DFT results

Compound	Case	Theory	Born effective charge Z* of Zr (average) [e]	Born effective charge Z* of O (average) [e]
ZrO₂, polar orthorhombic phase (Pca21)	(111) film at -3% biaxial strain	r2SCAN+rVV10	5.38	-2.69